First-principles data

Calculations on HfZr₃Pd₄ (space group Pm) with DFT (r2SCAN) yield a number of electrons in occupied 5d states per Hf atom of 2.9, an occupied Hf 5d band centre relative to EF of -2.52 eV, a number of electrons in occupied 4d states per Zr atom of 2.9, an occupied Zr 4d band centre relative to EF of -2.34 eV, a number of electrons in occupied 4d states per Pd atom of 9.1 and an occupied Pd 4d band centre relative to EF of -4.10 eV.
With DFT (r2SCAN), we obtain for La₂Au₃Ga₆ (space group P6̄2m) a number of electrons in occupied 5d states per La atom of 2.1, an occupied La 5d band centre relative to EF of -2.50 eV, a number of electrons in occupied 4f states per La atom of 0.2, an occupied La 4f band centre relative to EF of -1.78 eV, a number of electrons in occupied 5d states per Au atom of 9.5 and an occupied Au 5d band centre relative to EF of -5.28 eV.